First-principles data

formula & space group & theory & result \\
\hline
trigonal SnMo2Se4Te2 & P3m1, no. 156 & r2SCAN+rVV10 & electronic density of states near the Fermi level (within about 0.2 eV) 0.164 states/eV per atom \\
trigonal PbGe8C7 & P3m1, no. 156 & rev-vdW-DF2 & electronic density of states near the Fermi level (within about 0.4 eV) 0.220 states/eV per atom \\